Compound, Space group, Case, Theory, Result
CaIrGaSn, Cmc21, "(110) surface, 11.8 Å film", PET-OMAD-S (machine-learned potential), surface energy γ 1.2 J/m^2
(101)-oriented Al2FeRh3 surface, "P4/mmm, no. 123", 8.4 Å film, DFT-PBEsol, magnetic moment 0.7 μB/atom
Ge2ScY, "Pmc21, no. 26", "neutral v_Ge defect (next to 2 Ge, 3 Sc and 4 Y), 32-atom cell", DFT-r2SCAN, average nearest-neighbor outward relaxation at the defect site -0.032 Å; maximum host-atom displacement 0.142 Å
(100)-oriented BaGaPt surface, "P4/nmm, no. 129", 4.6 Å film, DFT-r2SCAN, surface energy γ 0.5 J/m^2